At the r²SCAN level, Y$_{2}$Sc$_{2}$Ge$_{2}$C (space group I4/mmm) shows a G of 70.6 GPa, an E of 169 GPa, a Poisson's ratio σ of 0.19, a ρ of 4.86 g/cm³, a hydrostatic bulk modulus of 91.5 GPa and an elastic anisotropy index Aᵁ of 0.22.
According to r2SCAN+rVV10, La$_{6}$Co$_{2}$Ni (space group P-31m) has a G of 7.3 GPa, an E of 19.7 GPa, a Poisson's ratio σ of 0.35, a ρ of 6.07 g/cm³, a hydrostatic bulk modulus of 20.6 GPa and an elastic anisotropy index Aᵁ of 2.5.
At the r²SCAN level, Hf$_{3}$Zr$_{3}$CoSb$_{2}$ (space group P-62m) shows a G of 77.1 GPa, an E of 193 GPa, a Poisson's ratio σ of 0.25, a ρ of 9.84 g/cm³, a hydrostatic bulk modulus of 128 GPa and an elastic anisotropy index Aᵁ of 0.14.
At the r²SCAN level, La$_{6}$AuIn (space group I4/mmm) shows a G of 16.4 GPa, an E of 43.0 GPa, a Poisson's ratio σ of 0.32, a ρ of 7.36 g/cm³, a hydrostatic bulk modulus of 38.8 GPa and an elastic anisotropy index Aᵁ of 0.34.
According to r²SCAN, SrScZn$_{2}$Ga$_{2}$ (space group P-3m1) has a G of 45.9 GPa, an E of 110 GPa, a Poisson's ratio σ of 0.20, a ρ of 5.34 g/cm³, a hydrostatic bulk modulus of 59.5 GPa and an elastic anisotropy index Aᵁ of 0.54.
According to r2SCAN+U, CaAgCrF$_{6}$ (space group P-31c) has a G of 14.8 GPa, an E of 40.3 GPa, a Poisson's ratio σ of 0.36, a ρ of 3.99 g/cm³, a hydrostatic bulk modulus of 37.1 GPa and an elastic anisotropy index Aᵁ of 1.5.
At the r²SCAN level, NbRuSi (space group Pnma) shows a G of 107 GPa, an E of 280 GPa, a Poisson's ratio σ of 0.31, a ρ of 8.34 g/cm³, a hydrostatic bulk modulus of 241 GPa and an elastic anisotropy index Aᵁ of 0.24.
At the r²SCAN level, Sr8Cu3In4N5 (space group Immm) shows a G of 29.3 GPa, an E of 74.4 GPa, a Poisson's ratio σ of 0.27, a ρ of 5.26 g/cm³, a hydrostatic bulk modulus of 53.6 GPa and an elastic anisotropy index Aᵁ of 0.08. In the lab, it shows a density of 5.26 g/cm³ (orthorhombic, single crystal, calculated from X-ray cell).